DFT results

At the r2SCAN, for the best-conducting or the mean polarisation level, Tb2Rh5P2 (P4/mmm) (remark: above a zero of ε1 at 0.52 eV that is too damped to count) shows a lowest plasmon energy for the electric field along the most conductive direction or averaged over directions of 15.44 eV.

At the r2SCAN meta-GGA level, MgHfAgB3 (P-3m1) shows a formation energy per atom of -0.58 eV atom⁻¹.

At the r2SCAN meta-GGA level, TiPdSn (P6_3mc) shows an atomic volume of 19.5 Å^3/atom.

According to Boltzmann equation in PET-OMat, on a structure that the potential relaxed and DFT didn't, Gd2PdO4 (Cmce) (temperature: 300) has a mean lattice thermal conductivity κL at 300 K (BTE, machine learning potential) of 9.26 W/m-K, a lattice thermal conductivity (LTC) along the highest-LTC direction, MLFF-based BTE, 300 K of 11.56 W/m-K, a lattice thermal conductivity along the least conductive direction at 300 K (BTE, machine-learned potential) of 5.60 W/m-K, an anisotropy factor κ_lat(max)/κ_lat(min) at T = 300 K from the BTE with MLIP force constants of 2.06, an average isotopically pure lattice thermal conductivity at 300 K (BTE, machine-learning potential) of 9.41 W/m-K and an average phonon linewidth as a percentage of frequency at 300 K from a BTE calculation with a machine learning potential (MLP) of 1.92 %.

According to Ziman's formula (on r2SCAN's electron-phonon coupling, with PBEsol's spin-orbit correction), MgIr8Al7 (Pm-3m) (spin-orbit: if heavy) has a d ln ρe-ph/dT at T = 300 K (r2SCAN, SOC-corrected where applicable) of 0.405 % per K.

According to r2SCAN+rVV10, IrSbAs (P2_1/c) has a formation energy per atom of -0.42 eV atom⁻¹.

At the r2SCAN+rVV10 level, Cs8Cd9Te15 (Cm) shows a formation energy per atom of -0.85 eV atom⁻¹.

At the DFT (PBEsol) level, K7CN2 (C2/m) shows a density of 1.12 g/cc, a signed distance to the hull of all other phases (positive above) of 33 meV atom⁻¹ and a D(EF) of 0.41 per eV per atom.